First-principles data

Formula & System & Functional & Remark & Result \\
\hline
Br2-induced oxidation in water of the Al–P linkage in an AlCl2(H2O)–PH2 cluster representing AlP & explicit solvation by 3 extra waters, 1 molar etchant, oxidation in more than one elementary step & ωB97M-V/SMD//B3LYP-D4 & this method missed its lab check; includes the metal's uptake of water; the metal may hold too few waters & electronic energy of the reactant complex relative to the isolated reactants -60.1 kJ mol⁻¹; electronic energy of the intermediate relative to the separated reactants (with the bond whole and no new group other than water on the metal after the oxidant has split) -327.4 kJ/mol; electronic energy ΔE of the second TS (rupture of the Al–P bond) measured from the separated reactants -319.3 kJ mol⁻¹; relative electronic energy of the product complex (separated reactants set to zero) -354.3 kJ mol⁻¹ \\
a shorted capacitor of tetragonal (P42/nmc) ZrO2 (100) between O-ended RuO2(100) electrodes & 8 cation planes thick, clamped to the polar phase's lattice, pseudocubic indices, fourfold axis in the plane along the polar phase's long axis, rutile RuO2 strained to fit the film, single domain, at the wider of its two interfaces & r²SCAN+rVV10 & not checked against measurements; an electrode reconstructed; an interface reacted & interfacial separation (outermost film cations to first electrode plane) 1.67 angstrom; rumpling of the electrode's first atomic plane 0.37 angstrom; net Bader charge on the half of the electrode adjacent to the interface -1.31 e/nm²; average net Bader charge of the outermost O in the film -1.13 e; max. height of film O above the film's terminating cation layer 1.11 angstrom \\
gallium nitride (GaN) & complex of fluorine on the nitrogen site and cadmium on the gallium site, energetically preferred configuration in each charge state & DD-r²SCAN & not checked against measurements & trap level E$_t$ − E$_v$ (1-/1+) 3.32 eV; rate of change with pressure of E$_T$ − E$_V$ for the (+1/-1) level 0 meV/GPa; pressure coefficient of the energy separation from the (+1/-1) level up to the CBM 38 meV/GPa \\
Ge-doped polar orthorhombic Hf$_{0.75}$Zr$_{0.25}$O$_2$ (Pca2₁) with Ge on 3.12% of cation sites & stress-free, one Hf$_{23}$Zr$_8$GeO$_{64}$ SQS, homogeneous ferroelectric reversal, oxygen shifting across the cation planes via the Pbcm phase & HSE06 on r²SCAN+rVV10 geometries & not checked against measurements & ferroelectric switching barrier 194.1 meV per formula unit \\